monoclinic hafnium oxide (P21/c), nearest-neighbor C_O–Zr_Hf pair, charge -1, spin 1/2, on the O site with 4 Hf at a mean 2.20 Å, about C1 symmetry, nucleus: O with 4 Hf at 2.15 to 2.23 Å, 2.68 Å from the atom with the most spin; hybrid DFT (HSE06) (remark: this charge is never the stable one); oxygen-17 hyperfine interaction tensor eigenvalue closest to zero: -6.17 MHz; ¹⁷O HFC principal value Aii (second largest in magnitude): -6.33 MHz; ¹⁷O A-tensor eigenvalue of largest magnitude: -22.4 MHz; core-polarization contribution to the ¹⁷O isotropic hyperfine coupling constant: 4.02 MHz